DFT results

Al2AsSb (Ima2) / GGA-PBEsol / density 3.998 g/cm³ / mean distance to the nearest neighbour 2.522 Å / lattice constant a 8.378 Å / lattice constant b 8.387 Å / lattice constant c 11.85 Å
TaCrN2 (P-3m1) / GGA-PBE / density 11.06 g/cm³ / mean distance to the nearest neighbour 2.118 Å / lattice constant a 2.887 Å / lattice constant c 5.428 Å / mean distance from the Cr site to its 6 nearest neighbours 2.084 Å
InB3N4 (P-6m2) / PBE+D3(BJ) / density 3.536 g/cm³ / mean distance to the nearest neighbour 1.704 Å / lattice constant a 2.951 Å / lattice constant c 12.66 Å / mean distance from the In site to its 3 nearest neighbours 1.703 Å
CrIn₆O₁₂ (R-3) / GGA-PBEsol / density 6.824 g/cm³ / mean distance to the nearest neighbour 1.982 Å / lattice constant a 9.385 Å / lattice constant c 8.928 Å / mean distance from the Cr site to its 6 nearest neighbours 1.847 Å